Formula, Space group, Method, Result, measured
CuGa5S8, P-42m, PBE+D3(BJ), harmonic average of the effective mass of holes over crystal directions 1.287 m0, -
rock-salt HfC, -, DFT (PBE), polycrystalline Poisson's ratio ν (Hill average) 0.189; polycrystalline longitudinal elastic wave velocity v_l 6.230 km/s; transverse wave speed c_T in a polycrystalline solid 3.860 km/s; Θ_D (elastic) 546.3 K, "Poisson's ratio = 0.17 (rock salt), Debye temperature = 549 K (calorimetric, per gram-atom of alloy, low-temperature heat capacity)"